ordered Hf$_{0.5}$Zr$_{0.5}$O$_2$ (Pc), Rh on the Hf site, polar orthorhombic phase, Hf and Zr in alternate (001) planes, charge -2, spin 1/2, about C1 symmetry, nucleus: Rh with 5 O at 2.08 to 2.26 Å, part of the defect and with the most spin by hybrid DFT (HSE06) (remark: transition-metal guests' couplings missed their lab check; the orbital term is left out, and may be large) → ¹⁰³Rh principal hyperfine coupling of smallest magnitude 18.5 MHz, middle-magnitude eigenvalue of the ¹⁰³Rh hyperfine tensor A 40.6 MHz, rhodium-103 principal hyperfine constant largest in magnitude -41.0 MHz, core-polarization part of the isotropic ¹⁰³Rh hyperfine coupling 15.1 MHz